Simulation summary

compound & functional & remark & result \\
\hline
amorphous Si72Ca17B11 oxynitride with 59% N & r2SCAN+rVV10 & a learned potential made the glass & mean Born charge (B) 1.94 e; mean Born charge (Ca) 2.44 e; mean Born charge (N) -2.24 e; mean Born charge (O) -1.92 e; mean Born charge (Si) 3.15 e \\
amorphous Si85Al15 oxide & r2SCAN+rVV10 & a learned potential made the glass & mean Born charge (Al) 2.63 e; mean Born charge (O) -1.62 e; mean Born charge (Si) 3.19 e \\
amorphous Si61Zr21Ge18 oxide & r2SCAN+rVV10 & a learned potential made the glass & mean Born charge (Ge) 3.37 e; mean Born charge (O) -1.78 e; mean Born charge (Si) 3.36 e; mean Born charge (Zr) 4.35 e \\
amorphous Zr57Sc35Sr8 oxide & r2SCAN+rVV10 & a learned potential made the glass & mean Born charge (O) -2.53 e; mean Born charge (Sc) 3.79 e; mean Born charge (Sr) 2.65 e; mean Born charge (Zr) 5.04 e \\
a-Hf$_{0.91}$Sc$_{0.09}$O$_{1.76}$N$_{0.13}$ & r2SCAN+rVV10 & a learned potential made the glass & mean Born charge (Hf) 4.97 e; mean Born charge (N) -3.09 e; mean Born charge (O) -2.54 e; mean Born charge (Sc) 3.79 e \\
a-HfO$_2$-SrO-ZrO$_2$ (molar ratio 70:19:11) & r2SCAN+rVV10 & a learned potential made the glass & mean Born charge (Hf) 4.85 e; mean Born charge (O) -2.45 e; mean Born charge (Sr) 2.60 e; mean Born charge (Zr) 4.97 e \\
amorphous Ge35Te35Se30 & r2SCAN+rVV10 & a learned potential made the glass & mean Born charge (Ge) 2.22 e; mean Born charge (Se) -1.67 e; mean Born charge (Te) -0.78 e \\
amorphous Si49Al34Mg17 oxide & r2SCAN+rVV10 & a learned potential made the glass & mean Born charge (Al) 2.72 e; mean Born charge (Mg) 2.03 e; mean Born charge (O) -1.69 e; mean Born charge (Si) 3.14 e \\